Computed values

When GeSi5N8 [Pm] (+3% biaxial strain in the (001) plane) is calculated with MACE-MPA-0 (machine-learned potential), the strain energy per atom is 24.82 meV/atom and the average of the two in-plane principal stresses (tension taken as positive) is 11.56 GPa.

When Ga2TeSe [P-3m1, trigonal] (-1.2% uniaxial strain along [0001]) is calculated with r2SCAN+D4, the strain energy per atom is 0.333 meV/atom and the uniaxial stress (tension positive) is -0.148 GPa.